formula & symmetry & system & method & result \\
\hline
hexagonal In2Pt3 & P63/mmc, No. 194 & Mg on the In site (MgIn) (site 1 of 3), 1 of 16 replaced & DFT-PBEsol & ΔE_sub -0.32 eV \\
Nb4Co3Ni3Al2 & Pm & - & MACE-MPA-0 (machine-learned potential) & heat of formation -0.35 eV atom⁻¹ \\
hexagonal InHf3 & P63/mmc, No. 194 & - & SevenNet-0 (machine-learned potential) & V/N 22.0 Å^3/atom \\
PdAuCuSn4 & P2/m & - & PET-MAD-S 1.6 (machine-learned potential) & polycrystalline transverse sound velocity 1.668 km/s; elastic Debye temperature θD 200.2 K \\